Calculated properties

Within r²SCAN on HSE06 geometries, Sc<sub>Hf</sub>-Si<sub>Hf</sub> in m-hafnia (charge 0, spin 1/2, about C1 symmetry, nucleus: Hf with 7 O at 2.05 to 2.24 Å, 3.1 Å from the atom with the most spin) (remark: a lower, rearranged state exists; the isotropic part lacks core polarization) is found to have an isotropic ¹⁷⁷Hf hyperfine coupling a of -9.35 MHz and an axial ¹⁷⁷Hf hyperfine coupling b (A∥ = a + 2b) of -0.45 MHz.